DFT results

Task: estimate the harmonic transition-state theory on optB88-vdW//rev-vdW-DF2 result for the decomposition of adsorbed RuF to Ru and F adatoms on Ru(0001) precovered with 5.9 × 10¹⁴ N atoms/cm² (supercell area of 1.02 nm²) (remark: the same calculation in rev-vdW-DF2 missed its lab check on clean surfaces' barriers; the layer rearranges into a higher form than its reference, and a lower one may exist).
Answer: log10 k$_{f}$(200 °C) in s⁻¹ 1.7, log10 k$_{f}$(300 °C) in s⁻¹ 3.6, log10 k$_{f}$(400 °C) in s⁻¹ 4.9 and log10 of the reverse rate coefficient in s⁻¹ per surface site at 300 °C, for unit coverages of the reacting species 10.2

Q: What does PBEsol ΔSCF on r2SCAN+rVV10 geometries give for a C atom (in C4H10Al; bonded to 3 H and C; one of 2 alike) of reacted AlEt3 (split into C4H10Al (on O) and C2H5 (on Mo)) on Mo(110), with half a layer of O in threefold hollows (2×1) (coverage 0.89 per nm²) (remark: its lab check passed, but had no case like this; other products may be lower)?
A: The C 1s core-electron binding energy (CEBE) from E$_{F}$ on a scale anchored to one measured line is 284.19 eV.